crystal & space group & system & theory & remark & top zone-centre optical mode [1/cm] \\
\hline
RbCdSbBr3Cl3 & P1, No. 1 & uniaxial ε_[100] = +1.6%, ε_⊥ = 0 & DFT (PBEsol) & without LO-TO splitting & 222 \\
CaAuLiGe2 & I-4m2, No. 119 & - & hybrid DFT (HSE06) & without LO-TO splitting & 368 \\
Ti3MoIr2 & Cmmm & +1% biaxial strain in the (001) plane, other dimensions held & DFT (r2SCAN) & without LO-TO splitting & 285 \\
SnGeSi & P-3m1 & - & GFN1-xTB (tight binding) & without LO-TO splitting & 369 \\
Ni4W & I4/m, No. 87 & - & DFT (PBEsol) & without LO-TO splitting & 272 \\
BaSe3 & P-42_1m, No. 113 & - & DFT (PBEsol) & without LO-TO splitting & 242 \\
PbGe4C & I-4m2, No. 119 & at p = 3 GPa & DFT (PBEsol) & without LO-TO splitting & 462 \\
NbZrCN & R3m, No. 160 & - & DFT (r2SCAN) & without LO-TO splitting & 620 \\
BaPtZnIn & R3m & +1.5% uniaxial strain along [0001] & PET-OMAD-S (machine-learned potential) & without LO-TO splitting & 185 \\
SrCaSn & F-43m & - & PET-OMat-S (machine-learned potential) & without LO-TO splitting & 141 \\
AgCuN2 & C2/m, No. 12 & - & DFT (PBEsol) & without LO-TO splitting & 574 \\
Ga3AlN2P2 & P3m1, No. 156 & - & DFT (r2SCAN) & doubtful: differences from other cells or methods may come from unequal k-meshes, smearings or other settings; without LO-TO splitting & 630 \\